compound  space group  case  theory  ΔE_sub [eV]
NbTi2Si2C5  P3m1  N substituting for C (next to 3 Si and 1 Ti), 1 in 15  GGA-PBEsol  -1.5
TaTiC  R3m  Sn atom occupying a Ta lattice site (site 1 of 2), sublattice concentration 1/8  PET-OMat-S (machine-learned potential)  2.4